Ag3GaBi3S8 (R-3m, No. 166), neutral interstitial oxygen, 30-atom cell, chemical potentials of the pure elements
functional: PBEsol
formation energy: -0.70 eV

PbCd2Hg2Se5 (P1, No. 1), neutral cadmium vacancy (site 1 of 2), 30-atom supercell
functional: r2SCAN
calculated largest E_g near the Fermi energy: 1.031 eV
calculated occupied-unoccupied gap: 0.051 eV

Co2Ge3 (C2/c, No. 15), (010) surface, 7.4 Å thin film
functional: r2SCAN+rVV10
surface energy per unit area: 1.29 J m⁻²

ordered GaSe0.5S0.5 (P2/m, No. 10), 2D form, 1-layer
functional: LDA
calculated band gap: 1.95 eV

RhNiCu6 (P4/mmm, No. 123), neutral interstitial hydrogen, 32-atom supercell
functional: r2SCAN+SOC
density of electronic states g(E) within roughly 0.4 eV on either side of the Fermi level: 0.693 states/eV per atom

L12 TiAl3 (Pm-3m)
functional: TM
density of electronic states g(E) within roughly 0.4 eV on either side of the Fermi level: 0.542 states/eV per atom

La3LuO6 (Cm, No. 8)
functional: MACE-MPA-0 (machine-learned potential)
formation energy: -3.61 eV/atom

PtS2 (R-3m, No. 166)
functional: evGW0@r2SCAN
calculated smallest valence-to-conduction band gap at the same k-point: 1.910 eV

high-pressure Ama2 LiBH4, neutral interstitial copper, 48-atom cell, chemical potentials of the pure elements
functional: PBEsol
formation energy: 2.81 eV

MoCo3 (I4/mmm, No. 139)
functional: SOGGA
density of electronic states g(E) within roughly 0.4 eV on either side of the Fermi level: 1.157 states/eV per atom
spin polarisation in the vicinity of the Fermi level: -19.49 %
maximum local spin moment: 1.027 μ_B

Ba2Au3Ge (Pmm2, No. 25), palladium substituting for gold (next to 3 Au), x_Pd = 8.33%
functional: PBEsol
density of electronic states g(E) within roughly 0.4 eV on either side of the Fermi level: 0.521 states/eV per atom

Cu3Ag3Sn2Sb2 (Pm, No. 6)
functional: PBEsol
bulk modulus K: 88 GPa